Calculated properties

| formula | space group | method | result |
|---|---|---|---|
| Cu3TeS3Cl | R3m | DFT (r2SCAN) | field gradient Vzz (Cu) 1.85 ×10²¹ V/m²; field gradient's asymmetry (Cu) 0.59; quadrupole coupling size (Cu) 9.86 MHz; highest NQR line (Cu) 5.21 MHz; field gradient Vzz (Te) -32.3 ×10²¹ V/m²; field gradient's asymmetry (Te) 0.00 |
| CsNaTcF6 | P-31c | DFT (r2SCAN) | field gradient Vzz (F) 10.3 ×10²¹ V/m²; field gradient's asymmetry (F) 0.06 |